CrWMoO6 [P-31c] by r2SCAN+U => average Cr Bader charge 1.87 e, average W Bader charge 3.18 e, average Mo Bader charge 2.12 e, average O Bader charge -1.20 e
LiTbW2O8 [P2/c] by r²SCAN => energy separation between the two highest valence bands 0.00 eV
Zr-Co compound Zr$_3$Co [Pnma] by r²SCAN => DOS at the Fermi level 1.21 per eV per atom
PdBiSb (palladium bismuth antimonide) [Pmn2$_1$] by HSE => calculated band gap 0.0 eV
Ca$_2$ZnBiAs (calcium zinc bismuth arsenide) [P2$_1$/m] by r2SCAN+rVV10 => slope of E$_g$ versus pressure -45.8 meV/GPa, calculated volume deformation potential of the band gap a$_V$ 1.49 eV, calculated volume deformation potential of the minimum direct band gap -1.89 eV, inverse volume compressibility 32.6 GPa
SrSiH [R$\bar{3}$m] by r²SCAN => ρ × λ (worst axis) 352 ×10⁻¹⁶ Ω m²
Ba$_2$PtGaO$_6$ (barium platinum gallium oxide) [R$\bar{3}$m] by r²SCAN => ρ × λ (worst axis) 76.7 ×10⁻¹⁶ Ω m², transport spin polarization P$_t$ -100 %
potassium nitrite [P2$_1$/c] by r²SCAN => ratio of bulk to shear moduli (K/G) 2.41, longitudinal sound velocity 3.31 km s⁻¹, transverse acoustic velocity 1.71 km s⁻¹, v$_m$ 1.92 km s⁻¹, characteristic Debye temperature Θ 219 K, minimum phonon thermal conductivity 0.55 W/mK
Ni5Pt2Cu [I4/mmm] by r²SCAN => ρ × λ (worst axis) 8.89 ×10⁻¹⁶ Ω m², transport spin polarization P$_t$ 39 %
Ni-Pt compound Ni$_5$Pt$_7$ [C2/m] by r²SCAN => average Ni Bader charge 0.42 e, average Pt Bader charge -0.30 e
La-Cu compound La$_5$Cu [P4/mmm] by r²SCAN => d$_{NN}$(La–Cu) 3.16 Å, shortest La–La distance 3.42 Å
Hf$_4$Nb$_2$Sn$_3$C$_3$ (hafnium niobium tin carbide) [C2/c] by r²SCAN => formation energy -0.7 eV/atom
Sc$_2$MnSi (scandium manganese silicide) [Amm2] by r²SCAN => B$_0$ 76 GPa
AgSnGe$_2$Se$_4$ [Fmm2] by r²SCAN => bare Drude plasma energy 3.08 eV, lowest of the three principal unscreened plasma energies 2.91 eV, lowest volume plasmon energy E$_p$ 16.62 eV, solar absorptance of an opaque sample 51 %, visible transmittance T$_{vis}$ at a film thickness of 10 nm 20 %, width of the energy range where the principal components of Re ε differ in sign 0.00 eV
Hf-Mn-Zn compound Hf$_6$MnZn$_5$ [Immm] by r²SCAN (remark: metallic, and in good metals electrons carry most of the heat) => ratio of bulk to shear moduli (K/G) 2.16, longitudinal sound velocity 4.30 km s⁻¹, transverse acoustic velocity 2.30 km s⁻¹, v$_m$ 2.57 km s⁻¹, characteristic Debye temperature Θ 296 K, minimum phonon thermal conductivity 0.74 W/mK
sinoite (disilicon dinitride oxide) by r²SCAN => B$_0$ 136 GPa
K2PmYS4 [P2/m] by r2SCAN+rVV10 (remark: 4f levels left out) => calculated band gap 2.6 eV
La2AgZn3Ga4 [P-4m2] by r²SCAN => intraband plasma frequency 4.75 eV, root-mean-square Fermi velocity 7.27 ×10⁵ m/s, bulk resistivity × electron mean free path 16.3 ×10⁻¹⁶ Ω m², min. plasma freq. 4.16 eV, maximum plasma energy ħω_p 5.01 eV, resistivity–mean free path product along the best axis 14.3 ×10⁻¹⁶ Ω m²
NaZnAsO$_4$·2H$_2$O [P$\bar{1}$] by r²SCAN => energy separation between the two highest valence bands 0.00 eV
Mg-In-Bi compound Mg$_2$InBi$_2$ [P2$_1$/m] by r2SCAN+rVV10 => intraband plasma frequency 3.74 eV, root-mean-square Fermi velocity 7.33 ×10⁵ m/s, bulk resistivity × electron mean free path 27.4 ×10⁻¹⁶ Ω m², min. plasma freq. 3.28 eV, maximum plasma energy ħω_p 4.23 eV, resistivity–mean free path product along the best axis 22.2 ×10⁻¹⁶ Ω m²
Gd$_2$Re$_2$Si$_2$B [C2/m] by r²SCAN => DOS at E$_F$ with SOC 0.49 per eV per atom
Ru$_2$TiSi (ruthenium titanium silicide) [P4/mmm] by r²SCAN => CIE L* 77, redness (a*) 0.00, b* -2, metric chroma C*$_{ab}$ 2
C$_{16}$H$_{13}$Br$_2$ClN$_2$O$_3$ [P2$_1$] by r2SCAN+rVV10 shifted to the HSE06 gap => long-wavelength index of refraction 1.77, optical dielectric constant 3.12, 589 nm refractive index 1.81, optical anisotropy Δn in the long-wavelength limit 0.228, birefringence at 589 nm 0.251, Abbe value 25
In-Sn-Bi compound InSn$_2$Bi [I4/mmm], 119Sn Mössbauer spectrum by r2SCAN+rVV10 => Sn isomer shift relative to CaSnO$_3$ or SnO$_2$ 2.50 mm/s, Mössbauer quadrupole splitting of tin -0.47 mm/s, main component V$_{zz}$ of the EFG tensor at Sn 5.40 ×10²¹ V/m², Sn-site field-gradient asymmetry parameter 0.54